According to DFT-PBEsol, HfZr₃O₈ in P2/m, #10 has a compression modulus of 213 GPa.

According to DFT-PBEsol, SnHfO₃ in R3m, #160 has a compression modulus of 129 GPa.